Simulation summary

Task: estimate the LDA result for TaWCN [Pmm2, no. 25] (remark: doubtful: it includes the strain energy of another functional's geometry).
Answer: enthalpy of formation -0.77 eV/atom

Task: estimate the PBE result for a neutral tantalum vacancy (V_Ta) in BaTaS3 [P6_3/mmc, no. 194] (30 atoms per supercell).
Answer: avg. 1NN radial relaxation around the defect (+ outward, − inward) 0.065 angstrom and maximum atomic displacement in the host lattice 0.389 angstrom